Calculated properties

Calculations on LiAlTe2 (P-3m1) with PBEsol yield an atomic volume of 23.6 Å^3/atom. With BLYP, we obtain for CdMgSe₂ (P-4m2, No. 115) an atomic volume of 30.0 Å^3/atom. Calculations on Pd₅AuAs (P4/mmm, No. 123) with SCAN yield an atomic volume of 15.7 Å^3/atom. Calculations on Hg₂MgSSe₂ (Immm, No. 71) with r²SCAN yield an atomic volume of 22.1 Å^3/atom. Calculations on Ga₄TeS₃ (P3m1, No. 156) (under biaxial strain of -0.75% in the (0001) plane) with PET-MAD-S 1.6+D3(BJ) (machine-learned potential) yield an atomic volume of 23.2 Å^3/atom. With PET-OMat-S (machine-learned potential), we obtain for Ga₃BNAs₃ (Pmm2, No. 25) an atomic volume of 17.8 Å^3/atom. Calculations on AlTaMg₂B₈ (P6/mmm, No. 191) with SevenNet-l3i5 (machine-learned potential) yield an atomic volume of 9.2 Å^3/atom. Calculations on Pt₂RbKCs₂C₄ (Cm, No. 8) (under biaxial strain of -2% in the (010) plane) with PBEsol yield an atomic volume of 25.9 Å^3/atom. With r²SCAN, we obtain for Rb₂TeO₂F₄ (I4/m, No. 87) an atomic volume of 19.1 Å^3/atom. Calculations on SnRbP (R3m, No. 160) with LDA yield an atomic volume of 29.6 Å^3/atom. Calculations on SnMg₂SiAs₄ (I-4, No. 82) with r²SCAN yield an atomic volume of 25.5 Å^3/atom. With PBEsol, we obtain for CuAuScMg (F-43m, No. 216) an atomic volume of 16.9 Å^3/atom.